EtSH adsorbed on amorphous Ta2O5 with 4.7 OH per nm², coverage 0.79 per nm², intact; ωB97M-V//r²SCAN+rVV10 (remark: not checked against measurements; one small patch, and a learned potential made the glass; the surface is metastable, as it has a lower form); binding energy to the surface (negative if bound): -0.95 eV
hydroxyl-covered monoclinic ZrO2(-111) with a bridging OH density of 4.5 × 10¹⁴ cm⁻², surface Zr atom (bonded to 7 O, and to O of the adsorbate; 1.7 Å below the adsorbate-free surface's top heavy atom) beside intact adsorbed Si(nPr)(OMe)3, coverage 0.75 per nm²; PBEsol ΔSCF on r²SCAN+rVV10 geometries (remark: its lab check passed, but had no case like this; its calibration, in a metal, may not carry over; a bond of the surface opens; less sure for a transition metal in a compound); Zr 3d5/2 binding energy (referenced to the vacuum level of the adsorbate-free surface, calibrated to one measured line): 186.08 eV